With r2SCAN meta-GGA, we obtain for Ru-99 Mossbauer data on Ru₂Rh₅Pt₂ in #2 a Ru isomer shift relative to Ru metal of -0.13 mm/s, a Ru quadrupole coupling constant of 0.12 mm/s, an EFG Vzz (Ru) of 1.49 ×10²¹ V/m² and an EFG asymmetry parameter η at the Ru site of 0.68.